Simulation summary

Q: What does DD-r2SCAN give for oxygen-site carbon complexed with hafnium-site lanthanum in monoclinic hafnium oxide in P21/c (O site with 4 Hf ligands, mean bond length 2.20 Å, net spin moment 1 μB when the charge is 0 and 0 μB when it is -1) (remark: the host also self-traps holes; such values missed their lab check)?
A: The vertical emission energy if radiative (hole capture at charge -1) is 2.56 eV and the vertical photoionization energy (hole release from charge 0) is 4.90 eV.